compound, space group, functional, remark, formation energy referenced to the I4̄2d phases of Ga₂SbBi and Al₂SbBi [meV/atom]
AlGa3Sb2Bi2, C2, DFT-PBE, -, 2.952
AlGaSbBi, I2₁2₁2₁, DFT-HSE06, doubtful: it includes the strain energy of another functional's geometry, 5.926
Al₃GaSb₂Bi₂, C2, DFT-PBE, -, 3.098